First-principles data

With TASK, we obtain for V_O near the interface of orthorhombic HfO2 with its (100) face on amorphous SiO2 (4.5 Å into the orthorhombic HfO2 from interface 2, at a site bonded to 3 Hf) (remark: one site in one model; a metastable level in HSE06; the same calculation in HSE06 missed its lab check) an E_t − E_V (0/-1, o-HfO2) of 4.97 eV and an E_t − E_V (-1/-2, o-HfO2) of 4.93 eV.